DFT results

DFT-r2SCAN predicts that a Zn atom (with a share of the trapped electrons; neighbours O at 1.92, 2.09 and 2.11 Å; nearest metal Ga at 2.44 Å; 1.77 Å from the defect) at an O vacancy (charge 0; the missing O was bonded to 1 Ga and 2 Zn; nearest metals Ga at 1.4 Å, Zn at 1.8 Å, Zn at 1.9 Å, Ga at 2.9 Å and Ga at 3.0 Å) in amorphous InGaZnO4 generated with a cooling rate of 3 K/ps (remark: such values missed their lab check; a learned potential made the glass) has a quadrupole coupling C_Q of ⁶⁷Zn of -17.4 MHz and a field-gradient asymmetry η of 0.28.